Computed values

At the scalar-relativistic r²SCAN level, an isolated pair of neutral P and Sn atoms (lowest electronic state found) shows an energy of the next electron configuration found above the lowest (0.45 Å apart) of 0.01 eV, an energy of the next electron configuration found above the lowest (0.5 Å apart) of 0.98 eV, an energy of the next electron configuration found above the lowest (0.6 Å apart) of 0.71 eV, an energy of the next electron configuration found above the lowest (2 Å apart) of 0.55 eV and an energy of the next electron configuration found above the lowest (2.2 Å apart) of 0.03 eV. According to rev-vdW-DF2, the band of the Ge-H stretch of GeH3 bonded to Ge (one mode per cell) at the reacting site before the step GeH3* → GeH* + H2(g) (at two bonded surface atoms (Ge-GeH3 and Ge-H)) on Si(110) slab with H atoms on the remaining surface sites (1.3 nm² cell) has a harmonic wavenumber of 2088 cm-1. According to DD-r²SCAN, an interstitial hydrogen atom in monoclinic HfO2 (net spin 0 μB at charge +1 and 1 μB at charge 0, in a metastable form at charge 0) (remark: one charge is never the lowest (negative U)) has a mass-weighted displacement ΔQ between the charge states (+1/0) of 2.47 amu^½ Å and a largest displacement of an atom between the charge states (+1/0) of 0.20 Å. According to r²SCAN-D4//ωB97X-D3(BJ), the gas-phase ion-pair formation e⁻ + GaMe2(NHMe) → GaMe(NHMe)⁺ + CH3⁻ + e⁻ (remark: not checked against measurements) has a thermochemical threshold energy at 0 K of 9.42 eV. At the HSE06 level, wz-GaN with a cation-site Yb concentration of 25% (stress-free, one quasi-random Ga36Yb12N48 cell) (remark: not checked against measurements) shows an electromechanical coupling kt² of 8.0 %. According to TASK, Ge substituting for In near the a-HfO2/a-In2O3 interface (3.1 Å into the amorphous In2O3 from interface 1) (remark: one site in one model; a metastable level in HSE06; the glass itself may hold the carrier; includes a wider rearrangement of the stack; the same calculation in HSE06 missed its lab check) has a transition level above valence band of amorphous In2O3 (+3/+2) of 0.94 eV and a transition level above valence band of amorphous In2O3 (+2/+1) of 0.12 eV. According to r2SCAN, an O atom (bonded to 1 In, 1 Ga and 1 Zn; 3.90 Å from the defect) at interstitial H (charge +1; as a hydroxyl; nearest metals Zn at 2.5 Å, Ga at 2.5 Å, In at 2.6 Å, Zn at 2.6 Å and In at 2.9 Å) in amorphous InGaZnO4 (remark: such values missed their lab check; a learned potential made the glass; includes a lasting rearrangement of the glass; the sign means little, as η is near 1) has a quadrupole coupling C_Q of ¹⁷O of 3.59 MHz and a field-gradient asymmetry η of 0.96. At the harmonic transition-state theory on r²SCAN+rVV10//rev-vdW-DF2 level, splitting of Mo(C2H4)I3* into co-products MoI3* and C2H4* on the (110) face of molybdenum (remark: the same calculation in rev-vdW-DF2 missed its lab check on barriers; the barrier may be far too high, as the path may not begin at the reactant's lowest pose; only an estimate, as no saddle converged) shows a log10 of the forward rate constant in s⁻¹ (200 °C) of 6.3, a log10 of the forward rate constant in s⁻¹ (300 °C) of 7.6 and a log10 of the forward rate constant in s⁻¹ (400 °C) of 8.4. According to LC-ωPBE, a Si dangling bond (backed by three Si) near the interface of HfO2/SiO2 on Si(001) (model 2) (0.6 Å into the Si from interface 1, the upper (001) face of Si against SiO2, total charge 0, reaction: Si• + H2 → Si-H + H) (remark: one path at one site in one model; the same calculation in HSE06 missed its lab check) has a forward barrier of 1.07 eV. According to PBEsol ΔSCF on r²SCAN geometries, a complex of phosphorus incorporated on the silicon sublattice and zirconium incorporated on the silicon sublattice in low quartz (SiO2) (charge +1, atom: P with 4 O at 1.51 to 1.54 Å, part of the defect) (remark: such values missed their lab check, which had only other elements) has a core-level P 2p binding-energy shift (relative to P on Si's site at charge +1) of -0.45 eV. At the LDA on r²SCAN+rVV10 geometries level, a freestanding (001)-oriented ZrO2 thin film 4 cation layers thick, cut from the ferroelectric orthorhombic Pca2_1 phase (polar axis c, with 2 × (O replaced by 2 F) on each face per 27 Å² cell, faces named by its polarization as cut) (remark: not checked against measurements; the film left that phase as it relaxed, and what it became depends on the search) shows an excess energy per surface area (mean of both faces, relative to the crystal and free HF and H2O at 0 K) of -1.541 J/m², an energy relative to the bulk monoclinic (P21/c) phase and free HF and H2O at 0 K of -601.9 meV per cation and a vacuum level at the polarization's positive face minus that at its negative face of 0.00 eV. According to harmonic transition-state theory on rev-vdW-DF2, the reaction TiCp2* + H* → Ti(Cp)* + CpH* on Si-terminated C54-TiSi2(111) (remark: this method missed its lab check on barriers; the saddle is only one stage's, and another may be higher; DFT didn't follow the whole path) has a log10 of the forward rate constant in s⁻¹ (200 °C, per site at unit coverages) of -4.0, a log10 of the forward rate constant in s⁻¹ (300 °C, per site at unit coverages) of -1.2, a log10 of the forward rate constant in s⁻¹ (400 °C, per site at unit coverages) of 0.7 and a log10 of the backward rate constant in s⁻¹ (300 °C, per site at unit coverages) of -5.2.